DFT results

We ran HSE06 on r²SCAN geometries on an O atom (bonded to 1 In, 2 Ga and 1 Zn; 2.78 Å from the defect) at an O vacancy holding two H (charge +2; as one H on metal and a hydroxyl; the missing O was bonded to 2 Ga and 1 Zn; nearest metals Ga at 1.8 Å, Ga at 1.9 Å, Zn at 2.5 Å, Zn at 3.9 Å and Ga at 3.9 Å) in amorphous form of InGaZnO4 (remark: such values missed their lab check; a learned potential made the glass) and found that its NQCC C_Q for ¹⁷O is 3.76 MHz.
We ran LAK on r²SCAN geometries on an O atom (bonded to 1 Ga and 3 Zn; 3.74 Å from the defect) at an O vacancy holding one H (charge -1; as H on metal; the missing O was bonded to 1 In, 1 Ga and 1 Zn; nearest metals Zn at 1.9 Å, In at 2.2 Å, Ga at 2.4 Å, Ga at 3.0 Å and Ga at 3.4 Å) in a-InGaZnO (In:Ga:Zn = 2:1:1) (remark: such values missed their lab check; a learned potential made the glass; metals trap two of the electrons, and in HSE06 such forms are almost never as stable as charge +1; includes a lasting rearrangement of the glass) and found that its NQCC C_Q for ¹⁷O is 3.89 MHz.